Calculated properties

YSbO4 (P2/c, monoclinic) by DFT-r2SCAN → bulk modulus K 122 GPa
IrTe2I (Pca21) by DFT-HSE06 → computed smallest valence-to-conduction band separation at the same k-point 1.49 eV